First-principles data

Compound; Space group; System; Functional; Remark; Result
CuB₂S₄O₁₆; P-1, no. 2; -; r2SCAN meta-GGA; -; "average on-site IFC (Cu) 197 N/m; average on-site IFC (B) 470 N/m; average on-site IFC (S) 1263 N/m; average on-site IFC (O) 418 N/m"
AgAlTeS; Cc, no. 9; hole carriers; r2SCAN + spin-orbit coupling; -; "thermopower at 900 K for a doping level of 1e+18 cm⁻³ 752 uV/K; thermopower at 900 K for a doping level of 1e+19 cm⁻³ 554 uV/K; thermopower at 900 K for a doping level of 1e+20 cm⁻³ 358 uV/K; thermopower at 900 K for a doping level of 1e+21 cm⁻³ 172 uV/K"
RbPd₂O₃; R-3m, no. 166; at 300 K; r2SCAN meta-GGA; -; "lattice heat conductivity 6.5 W/(m K); isotope-pure lattice thermal conductivity (LTC) 6.8 W/(m K); phonon thermal conductivity for a grain size of 100 nm 4.9 W/(m K); thermal diffusivity of the lattice 3.4 mm²/s; constant-volume heat capacity 1.89 MJ/(m³ K); anharmonic linewidth/frequency (heat-capacity-weighted, %) 1.1"
Cu₆ZnGe; P-6m2, no. 187; -; r2SCAN meta-GGA; -; electrical resistivity at 300 K 7.0 micro-ohm cm
Ba(OCN)I; Pnma; -; r2SCAN meta-GGA; -; "Ba root mean square displacement (1D RMSD) at 0 K 0.042 Å; C root mean square displacement (1D RMSD) at 0 K 0.066 Å; O root mean square displacement (1D RMSD) at 0 K 0.075 Å; N root mean square displacement (1D RMSD) at 0 K 0.074 Å; I root mean square displacement (1D RMSD) at 0 K 0.047 Å"
CaPtTeO6; P312; electrons; HSE06 + spin-orbit coupling; -; "thermopower at 600 K for a doping level of 1e+18 cm⁻³ -744 uV/K; thermopower at 600 K for a doping level of 1e+19 cm⁻³ -546 uV/K; thermopower at 600 K for a doping level of 1e+20 cm⁻³ -350 uV/K; thermopower at 600 K for a doping level of 1e+21 cm⁻³ -171 uV/K"
BCTSe; Ama2, no. 40; hole carriers; r2SCAN + spin-orbit coupling; The undoped crystal's own electrons and holes change the coefficient by 10 μV/K or more up to 10¹⁹ per cm³ at 900 K, and the second set's often at heavier doping and lower temperature too. Those values, of which some even have their sign reversed, hang on the gap, and on giving electrons and holes the same relaxation time. r2SCAN usually makes a gap too narrow. HSE06 gives these bands a gap of 1.50 eV; "largest ratio of power factor to scattering time at 300 K 13 ×10¹⁰ W/(m K² s); largest ratio of power factor to scattering time at 600 K 28 ×10¹⁰ W/(m K² s); largest ratio of power factor to scattering time at 900 K 34 ×10¹⁰ W/(m K² s)"
InGa₇As₈; F-43m, no. 216; electron transport; r2SCAN + spin-orbit coupling; The undoped crystal's own electrons and holes change the coefficient by 10 μV/K or more up to 10¹⁸ per cm³ at 900 K, and the second set's often at heavier doping and lower temperature too. Those values hang on the gap, and on giving electrons and holes the same relaxation time. r2SCAN usually makes a gap too narrow. HSE06 gives these bands a gap of 1.00 eV; "thermopower at 300 K for a doping level of 1e+18 cm⁻³ -126 uV/K; thermopower at 300 K for a doping level of 1e+19 cm⁻³ -40 uV/K"